DFT results

[HSE06 on r2SCAN geometries] InGaZnO4 (amorphous, quench rate = 3 K/ps), Ga atom (bonded to 4 O at 1.80 to 1.89 Å), quenched sample no. 1, free of defects (remark: such values missed their lab check; a learned potential made the glass): C_Q (e²qQ/h) of ⁷¹Ga = -27.2 MHz